Calculated properties

Task: estimate the PW91 result for a sheet of InSe (+0.75% biaxial strain in its plane).
Answer: electron affinity 4.4 eV